a Cd0.125Mg0.875S0.625Se0.375/indium phosphide heterostructure, coherently strained to (110)-oriented InP was studied in HSE06 + SOC, where its valence-band edge of Cd0.125Mg0.875S0.625Se0.375 above that of InP equals -1.36 eV, its calculated band gap of Cd0.125Mg0.875S0.625Se0.375 equals 3.33 eV and its calculated band gap of InP equals 1.38 eV.
an Al0.8125Ga0.1875N/In0.0625Al0.9375N heterostructure, coherently strained to (10−10)-oriented AlN was studied in HSE06 + SOC (remark: this method failed a lab check: barrier for holes), where its valence-band edge of Al0.8125Ga0.1875N above that of In0.0625Al0.9375N equals 0.0172 eV.
Within a dielectric-dependent hybrid + SOC, a β-Al1.5Ga0.5O3/β-AlGaO3 heterostructure, coherently strained to (010)-oriented β-AlGaO3 (remark: this method failed a lab check: barrier for holes) is found to have a valence-band edge of β-Al1.5Ga0.5O3 above that of β-AlGaO3 of -0.115 eV.
an InP0.6875Sb0.3125/gallium antimonide heterostructure, coherently strained to (001)-oriented AlAs0.125Sb0.875 was studied in HSE06 + SOC, where its valence-band edge of InP0.6875Sb0.3125 above that of GaSb equals -0.427 eV and its calculated band gap of GaSb equals 0.598 eV.
Within a dielectric-dependent hybrid + SOC, a LaGa0.75Sc0.25O3/K0.5Ag0.5Nb0.75Sb0.25O3 heterostructure, coherently strained to (001)-oriented K0.5Ag0.5Nb0.75Sb0.25O3 is found to have a valence-band edge of LaGa0.75Sc0.25O3 above that of K0.5Ag0.5Nb0.75Sb0.25O3 of -0.145 eV, a calculated band gap of LaGa0.75Sc0.25O3 of 6.41 eV and a calculated band gap of K0.5Ag0.5Nb0.75Sb0.25O3 of 2.97 eV.
an Al0.3125Ga0.6875N/Al0.1875Ga0.8125N heterostructure, coherently strained to (0001)-oriented Al0.1875Ga0.8125N was studied in HSE06 + SOC (remark: this method failed a lab check: barrier for holes), where its valence-band edge of Al0.3125Ga0.6875N above that of Al0.1875Ga0.8125N equals -0.0949 eV.
an InAs0.9375P0.0625/MgS0.375Se0.125Te0.5 heterostructure, coherently strained to (110)-oriented InAs was studied in HSE06 + SOC, where its valence-band edge of InAs0.9375P0.0625 above that of MgS0.375Se0.125Te0.5 equals 1.07 eV, its calculated band gap of InAs0.9375P0.0625 equals 0.335 eV and its calculated band gap of MgS0.375Se0.125Te0.5 equals 2.86 eV.
Within HSE06 + SOC, an aluminum nitride/Al0.8125Ga0.1875N heterostructure, coherently strained to (0001)-oriented AlN (remark: this method failed a lab check: barrier for holes) is found to have a valence-band edge of AlN above that of Al0.8125Ga0.1875N of -0.0879 eV.
a gallium nitride/In0.0625Al0.1875Ga0.75N heterostructure, coherently strained to (0001)-oriented In0.0625Al0.9375N was studied in HSE06 + SOC (remark: this method failed a lab check: barrier for holes), where its valence-band edge of GaN above that of In0.0625Al0.1875Ga0.75N equals 0.0462 eV.
Within a dielectric-dependent hybrid + SOC, a strontium hafnate/yttrium scandate heterostructure, coherently strained to (001)-oriented KTaO3 is found to have a valence-band edge of SrHfO3 above that of YScO3 of -0.576 eV, a calculated band gap of SrHfO3 of 6.31 eV and a calculated band gap of YScO3 of 6.53 eV.
a gallium nitride/Al0.375Ga0.625N heterostructure, coherently strained to (0001)-oriented Al0.75Ga0.25N was studied in HSE06 + SOC (remark: this method failed a lab check: barrier for holes), where its valence-band edge of GaN above that of Al0.375Ga0.625N equals 0.350 eV.
Within a dielectric-dependent hybrid + SOC, β-Al1.25Ga0.75O3/β-Al1.5Ga0.5O3 on β-Al1.5Ga0.5O3(001) (remark: this method failed a lab check: barrier for holes) is found to have a valence-band edge of β-Al1.25Ga0.75O3 above that of β-Al1.5Ga0.5O3 of 0.0916 eV.